Calculations on Al$_{3}$Ag$_{2}$NiZrSc$_{2}$ in Amm2 with r²SCAN yield a number of electrons in occupied 3d states per Sc atom of 1.8, an occupied Sc 3d band centre relative to E$_{F}$ of -1.81 eV, a number of electrons in occupied 4d states per Zr atom of 3.1, an occupied Zr 4d band centre relative to E$_{F}$ of -1.85 eV, a number of electrons in occupied 3d states per Ni atom of 8.9 and an occupied Ni 3d band centre relative to E$_{F}$ of -2.23 eV.
Calculations on SrLaAlO4 in I4mm with r²SCAN yield a VB1–VB2 splitting of 0.16 eV.
With r²SCAN, we obtain for Al$_{4}$PtPd$_{3}$ in R3 a Fermi-level density of states g(E$_{F}$) in the presence of SOC of 0.23 per eV per atom.
With r2SCAN+rVV10, we obtain for TlYSeS in P63mc a computed lowest direct bandgap of 2.73 eV and a computed band gap with SOC of 1.35 eV.
With r2SCAN+U, we obtain for MnTaO4 in C2/m a shear modulus G of 65.5 GPa, an elastic modulus (E) of 175 GPa, a transverse contraction ratio of 0.33, a ρ$_{calc}$ of 6.48 g/cm3, a bulk modulus B of 172 GPa and an elastic anisotropy index Aᵁ of 1.2.
With r²SCAN, we obtain for AlGa$_{2}$Ti$_{2}$ in P4/m a (ρλ)_max (worst transport axis) of 17.8 ×10⁻¹⁶ Ω m².
With r²SCAN, we obtain for InCuZr$_{4}$N$_{2}$ in P-6m2 a CIELAB lightness of 75, a color coordinate a* of 1, a color parameter b* of -1 and a C* (CIELAB color) of 1.
With r²SCAN, we obtain for Cu3Mg2SbO6 in R-3c an E$_{hull}$ of 0.0 meV/atom, an E$_{coh}$ of 4.59 eV per atom, a ρ$_{calc}$ of 5.34 g/cm3 and a formation enthalpy with spin-orbit coupling of -1.696 eV per atom.
With r²SCAN, we obtain for cubic Ga12FeHo4 in No. 229 a plasma energy of 4.01 eV, a r.m.s. Fermi speed of 6.31 ×10⁵ m/s, a resistivity–mean free path product (ρλ) of 21.0 ×10⁻¹⁶ Ω m² and a spin polarization P of the electric current of -22 %.
With r2SCAN+U, we obtain for Ta$_{3}$CrBa$_{4}$O$_{12}$ in Im-3m an unscreened free-electron (Drude) plasma energy of 2.59 eV, a lowest-energy plasmon of 1.53 eV, a width of the transparent region above the plasmon frequency of 2.03 eV, a solar energy absorption of an opaque layer of 73 %, a luminous transmittance T$_{lum}$ for a 10 nm thin film of 96 % and an average interband ε₂ between 800 and 2500 nm of 5.3.
With r²SCAN, we obtain for LaPtF7 in P21/c a number of electrons in occupied 2p states per F atom of 5.5 and a fluorine 2p band centre (filled states only, valence band top at zero) of -3.22 eV.
With r2SCAN+U+rVV10, we obtain for Fr2FeCl6 in Fm-3m a Fe–Cl nearest-neighbor distance of 2.35 angstrom and a Fr–Cl nearest-neighbor distance of 3.62 angstrom.
With r²SCAN, we obtain for Zn$_{15}$Mg$_{2}$Y$_{2}$ in R-3m a volume-normalised absorption cross-section of a small spherical particle in water over 400–700 nm of 9.1 μm²/μm³ and a volume-normalised absorption cross-section of a small spherical particle in water over 700–1350 nm of 4.0 μm²/μm³.
Calculations on Ir2In3 in Immm with r²SCAN yield an ε$_{2}$^inter(3 eV) of 8.2 and an ε$_{2}$^inter(5 eV) of 15.
Calculations on CuZrAs$_{2}$ in P4/nmm with r²SCAN yield a plasma energy of 4.38 eV, a r.m.s. Fermi speed of 5.43 ×10⁵ m/s, a resistivity–mean free path product (ρλ) of 15.9 ×10⁻¹⁶ Ω m², a plasma frequency along the direction where it is lowest of 2.47 eV, a max. plasma freq. of 5.08 eV and a ρ × λ (best axis) of 12.2 ×10⁻¹⁶ Ω m².
Calculations on Ga$_{2}$Np in P6/mmm with r²SCAN yield a number of electrons in occupied 4p states per Ga atom of 2.1 and an occupied Ga 4p band centre relative to E$_{F}$ of -2.55 eV.
With r2SCAN shifted to the HSE06 gap, we obtain for FeBaLi$_{3}$N$_{3}$ in R-3 an ordinary index n$_{o}$ at 589 nm (E ⊥ c) of 2.77 and a n (E ∥ c, λ = 589 nm) of 2.36.
Calculations on AlTa3S6 in P63/mcm with r²SCAN yield an Al 3p contribution to N(E$_{F}$) in states per eV per Al atom of 0.001, a Ta 5d contribution to N(E$_{F}$) in states per eV per Ta atom of 0.057 and a S 3p contribution to N(E$_{F}$) in states per eV per S atom of 0.006.
Calculations on RhRb$_{4}$AsCl$_{12}$ in P4/mmm with r2SCAN+rVV10 yield a net magnetic moment μ of 0.01 μ_B/atom.
With r2SCAN+U, we obtain for W$_{2}$O$_{13}$P$_{3}$ in P-1 an average electron effective mass of 11.00 m_0.
Calculations on FeHfC in P-62m with r²SCAN yield a real part of the relative permittivity at 633 nm of 8.9 and an imaginary part of the dielectric constant at a wavelength of 633 nm of 16.
Calculations on AuRbSe in Cmcm with r2SCAN+rVV10 yield a mean atoms-in-molecules (AIM) basin volume for Rb of 27.6 Å^3, a mean atoms-in-molecules (AIM) basin volume for Au of 32.2 Å^3 and a mean atoms-in-molecules (AIM) basin volume for Se of 34.0 Å^3.
With r²SCAN, we obtain for ScIrGa2 in Cmcm a computed band gap with SOC of 0.00 eV.
Calculations on Pt$_{2}$Pd$_{8}$Ge in C2/m with r²SCAN yield a real part of the relative permittivity at 633 nm of -16 and an imaginary part of the dielectric constant at a wavelength of 633 nm of 20.